First-principles data

| Crystal | Theory | Remark | Result |
|---|---|---|---|
| low-density a-InGaZnO$_4$ (5.24 g/cm³) with interstitial H | DD-PBE0 | a learned potential made the glass; the activation energy is too high, to judge by measurements | inter-sample standard deviation of the long-range activation barrier for migration from the deepest site, charge state +1 0.14 eV |
| oxygen vacancy in amorphous In–Ga–Zn–O (In:Ga:Zn = 3:1:1) | r²SCAN | a learned potential made the glass; not checked against measurements | inter-sample standard deviation of the long-range activation barrier for migration from the deepest site, charge state +2 0.26 eV |